Computed values

crystal; symmetry; theory; remark; ratio of bulk modulus to shear modulus; longitudinal elastic wave velocity (vl) [km s⁻¹]; shear-wave speed cs [km s⁻¹]; average acoustic velocity [km s⁻¹]; T_Debye [K]; κL,min [W/(m·K)]
β-AuCd; -; r2SCAN meta-GGA; metallic, and in good metals electrons carry most of the heat; 7.24; 3.04; 1.04; 1.18; 132; 0.40
tetragonal VCuZn; I4mm, no. 107; r2SCAN meta-GGA; metallic, and in good metals electrons carry most of the heat; 1.96; 5.32; 2.93; 3.27; 413; 1.1
rhombohedral Bi2MgS4; R-3m, no. 166; r2SCAN+rVV10; -; 1.70; 3.54; 2.03; 2.25; 233; 0.51
tetragonal HfTa2Mn3; P4/mmm, no. 123; r2SCAN meta-GGA; metallic, and in good metals electrons carry most of the heat; 2.11; 5.15; 2.78; 3.10; 378; 1.0
Ti5Co6Ga; Immm; r2SCAN meta-GGA; metallic, and in good metals electrons carry most of the heat; 1.73; 6.47; 3.70; 4.11; 520; 1.4
Y3Zr3RuBi2; P-62m; r2SCAN+rVV10; metallic, and in good metals electrons carry most of the heat; 1.81; 4.25; 2.39; 2.66; 270; 0.58
rhombohedral Y4RuPd2; R-3m, no. 166; r2SCAN meta-GGA; metallic, and in good metals electrons carry most of the heat; 2.30; 4.28; 2.25; 2.51; 261; 0.60
tetragonal La4SiSb2; I-42d, no. 122; r2SCAN+rVV10; metallic, and in good metals electrons carry most of the heat; 1.74; 3.79; 2.16; 2.41; 227; 0.46
Ta3WB4; Pm; r2SCAN meta-GGA; metallic, and in good metals electrons carry most of the heat; 1.42; 6.48; 3.91; 4.32; 578; 1.6
TiTaSe4; P2/m; r2SCAN+rVV10; metallic, and in good metals electrons carry most of the heat; 1.41; 3.42; 2.07; 2.28; 242; 0.53
monoclinic Zr3Pd4As4; Pm, no. 6; r2SCAN meta-GGA; metallic, and in good metals electrons carry most of the heat; 2.38; 5.03; 2.61; 2.92; 330; 0.82
rhombohedral CaMgSe2; R-3m, no. 166; r2SCAN meta-GGA; -; 1.57; 5.22; 3.07; 3.40; 355; 0.78
triclinic Pt2VS6; P-1, no. 2; r2SCAN+rVV10; -; 1.91; 3.51; 1.95; 2.17; 240; 0.57
monoclinic Zr2VSe4; C2/m, no. 12; r2SCAN meta-GGA; metallic, and in good metals electrons carry most of the heat; 1.54; 4.68; 2.76; 3.06; 326; 0.73
monoclinic PdGeSeS2; C2/m, no. 12; r2SCAN+rVV10; -; 2.14; 3.09; 1.66; 1.85; 196; 0.45
K4MnCl6; Im-3m; r2SCAN+U+rVV10; -; 1.50; 3.75; 2.23; 2.46; 234; 0.46